DFT results

## anatase-type O2Sn, nitrogen at the oxygen position (N_O), 1-in-20 replacement
hybrid DFT (HSE06) results
calculated widest gap in the density of states around EF: 2.959 eV
calculated energy gap between occupied and unoccupied states: 2.959 eV
net spin magnetisation per cell: 1 Bohr magnetons
largest local spin magnetic moment μ_spin: 0.735 Bohr magnetons
measured: O2Sn (P42/mnm): band gap 3.7 eV (n-type)